Simulation summary

a-SiO$_2$ in the dried state (surface concentration of free OH: 1.4/nm²) with Si sites that are strained and exposed, BCl3 adsorbed, supercell area of 1.45 nm²; r²SCAN+rVV10 (remark: not checked against measurements; one patch of a glass that a learned potential made; the slab has a lower form); ΔE$_{ads}$ for the molecularly adsorbed state (negative = stable): -0.60 eV